Computed values

According to PBEsol on HSE06 geometries, the nitrogen-zinc pair (N_O–Zn_Sn) in tetragonal rutile tin dioxide (charge +2, spin 1/2, about C1 symmetry, nucleus: Sn with 6 O at 2.03 to 2.21 Å, 3.06 Å from the atom with the most spin) (remark: the isotropic part lacks core polarization) has an isotropic component of the tin-119 hyperfine tensor of -424 MHz and a ¹¹⁹Sn dipolar hyperfine coupling T (A∥ = a_iso + 2T) of -14.5 MHz.